Calculated properties

monoclinic Ce₂PaS₆Tl₃ (space group C2/m, #12) | r2SCAN+rVV10 | site moments (Ce) 1.11 μB | site moments (Pa) 1.12 μB
monoclinic Ca₃Cu₂Sn₄ (space group C2/m, #12) | DFT (r2SCAN) | elastic constant (C46) -1.4 GPa
tetragonal CrFe₂NPt (space group P4/mmm, #123) | DFT (r2SCAN) | formation energy -0.32 eV per atom
orthorhombic BaIn (space group Cmmm, #65) | DFT (r2SCAN) | mean Bader charge (Ba) 1.10 e | mean Bader charge (In) -1.10 e
tetragonal GeLaSc (space group I4/mmm, #139) | DFT (r2SCAN) | log moment slope with log volume 0.14 | hydrostatic bulk modulus 64.6 GPa
Y6Zn5Al (space group Cmmm) | DFT (r2SCAN) (remark: metallic, and in good metals electrons carry most of the heat) | bulk over shear modulus 1.64 | longitudinal sound speed 4.69 km/s | transverse sound speed 2.72 km/s | mean sound speed 3.02 km/s | Debye temperature 317 K | minimum lattice thermal conductivity 0.70 W/(m K)
trigonal Hf₆N₂O (space group P3̄1m, #162) | DFT (r2SCAN) | interband ε2 (0.5 eV) 61 | interband ε2 (0.75 eV) 35 | interband ε2 (1 eV) 23 | interband ε2 (1.25 eV) 18 | interband ε2 (1.5 eV) 13 | interband ε2 (2 eV) 14
HfTiCo2Cu2Al2 (space group P-4m2) | DFT (r2SCAN) | largest spin moment within a sphere 1.36 μB | best other order less best altermagnet -48 meV per magnetic atom
orthorhombic Ba₂SbSn₃ (space group Fmmm, #69) | DFT (r2SCAN) | nearest neighbours (Sn–Sn) 2.90 Å | nearest neighbours (Sn–Sb) 2.98 Å | nearest neighbours (Ba–Sn) 3.80 Å | nearest neighbours (Ba–Sb) 3.81 Å
orthorhombic C₂MoY (space group Pnma, #62) | DFT (r2SCAN) (remark: metallic, and in good metals electrons carry most of the heat) | bulk over shear modulus 1.84 | longitudinal sound speed 7.28 km/s | transverse sound speed 4.09 km/s | mean sound speed 4.55 km/s | Debye temperature 576 K | minimum lattice thermal conductivity 1.6 W/(m K)
tetragonal CoCuHf₆ (space group I4/mmm, #139) | DFT (r2SCAN) | volume 19.2 Å³ per atom
orthorhombic Cu₆Ga₆La (space group Immm, #71) | DFT (r2SCAN) | reflectance (450 nm) 62 % | reflectance (550 nm) 67 % | reflectance (633 nm) 64 % | reflectance (650 nm) 63 %
cubic NRhTi₃ (space group Pm3̄m, #221) | DFT (r2SCAN) | mean Bader charge (Ti) 1.44 e | mean Bader charge (Rh) -2.33 e | mean Bader charge (N) -2.00 e
monoclinic C₂₀H₁₈Cr (space group P2₁/c, #14) | r2SCAN+rVV10 | hole mass (along b) 28 m_e
CsOsTeO6 (space group Imma) | r2SCAN shifted to the HSE06 gap | calculated onset above band gap 0.05 eV | onset of direct absorption at 10 per μm 2.19 eV | direct absorption at 589 nm 6.4 per μm | efficiency of an ideal solar cell 0.5 μm thick by direct absorption 24.1 %
triclinic C₁₉H₁₇NO₂ (space group P1̄, #2) | hybrid DFT (HSE06) | calculated least direct gap 4.61 eV | calculated band gap with spin-orbit coupling 4.61 eV